DFT results

Crystal & Symmetry & Method & Calculated energy band gap [eV] \\
\hline
monoclinic V2Al3 & #12 & HSE12 & 0.00 \\
orthorhombic Sc4As3S & #65 & HSE06 & 0.00 \\